DFT results

## Si substituting for Ru at the Σ5 (310)[001] symmetric tilt grain boundary in RuAl with the CsCl structure, solute on the Ru site 1.7 Å away from the interface plane, boundary area of 0.84 nm² per solute atom
r2SCAN meta-GGA results
remark: not checked against measurements
solute binding energy relative to a substitutional site in bulk RuAl, negative if bound: -0.34 eV

## monoclinic ZrO2 in P21/c, Rh on Zr's site, charge 0, spin 1/2, about C1 symmetry, nucleus: O with 1 Rh at 1.96 Å and 2 Zr at 2.07 to 2.10 Å, 1.96 Å from the atom with the most spin
r2SCAN on HSE06 geometries results
CQ(¹⁷O): -6.23 MHz
local spin population from Voronoi analysis: -0.018 electrons

## (111)-oriented silicon with its outermost atoms capped 1:1 by OH, surface O atom (bonded to H and Si, and to Mo of the adsorbate; 0.1 Å below the adsorbate-free surface's top heavy atom; one of 2 alike) beside reacted MoO2Cl2 (split into Cl2MoO (on O) and O (on Si)), coverage 0.87 × 10¹⁴ cm⁻²
HSE06 ΔSCF on r2SCAN+rVV10 geometries results
remark: its lab check passed, but had no case like this; an idealized termination; other products may be lower
O 1s binding energy (referenced to the vacuum level of the adsorbate-free surface, calibrated to one measured line): 536.83 eV

## short-circuited Rh(111)/Hf0.5Zr0.5O2(111)/Rh(111) capacitor with the film in the ferroelectric Pca2_1 phase, 6 cation planes thick, ordered alloy, fcc Rh strained to fit the film, abrupt single-domain model, polarization counted from cubic fluorite, with 1/2 N added for each outermost cation at its top interface, polarized away from the top interface
PBEsol on r2SCAN+rVV10 geometries results
remark: the same calculation in HSE06 missed its lab check
electron Schottky barrier height with polarization pointing away from the interface: 2.34 eV
φBn at the interface where P points from the film into the electrode: 1.90 eV
EF − EV at the interface that the polarisation points away from: 1.69 eV
p-type Schottky barrier with polarisation pointing towards the interface: 2.12 eV

## α-cristobalite SiO2(101) with 4.9 single silanols per nm², band of the O-H stretch of hydrogen-bonded OH bonded to Si (one mode per cell) at the reacting site after the step O-HfCl3* + H2S → O-HfCl2(SH)* + HCl (earlier: HfCl4 binds at O-H and loses Cl as HCl), 1.6 nm² cell
r2SCAN+rVV10 results
remark: not checked against measurements; the product may have lower forms
IR intensity per cell from the dynamic dipole normal to the surface: 220 km/mol

## amorphous In-Ga oxide (In:Ga = 1:2), H atom (neighbours Ga at 1.63 Å (which has 4 O), In at 2.03 Å (4 O); nearest O at 2.55 and 2.55 Å) at an O vacancy holding one H (charge 0; as H on metal; the missing O was bonded to 1 In and 2 Ga; nearest metals Ga at 1.8 Å, In at 2.2 Å, Ga at 2.3 Å, Ga at 3.3 Å and Ga at 3.7 Å)
HSE06 on r2SCAN geometries results
remark: a learned potential made the glass; this form is never the stable one in HSE06
site-projected s spin magnetisation (PAW sphere): 0.004 electrons

## monolayer Al2Te3 in the α-In2Se3 structure, in a form with both metals fourfold, on its own relaxed lattice
r2SCAN+rVV10 results
remark: not checked against measurements
energy difference ΔE with respect to the polar phase: 163.31 meV per 5-atom cell

## AlN(10-10) with OH and H coadsorbed one per site on all first-layer Al and N atoms respectively, band of the Al-O stretch of O bonded to Al and Hf (mixed with the Hf-O stretch of O bonded to Al and Hf; one mode per cell) at the reacting site after the step O-H* + HfCl4 → O-HfCl3* + HCl, 0.9 nm² surface cell
DFT (PBEsol) results
remark: the product may have lower forms
ν̃_harm: 900 cm-1